DFT results

formula & space group & functional & lowest q = 0 optical phonon frequency ν$_{opt}$ (minus sign if imaginary) [cm^-1] \\
\hline
LaIr$_{3}$Cu$_{2}$ & P6/mmm & MACE-MPA-0 (machine-learned potential) & 54.30 \\
BaN$_{6}$ & Fddd & B3LYP+SOC & 61.47 \\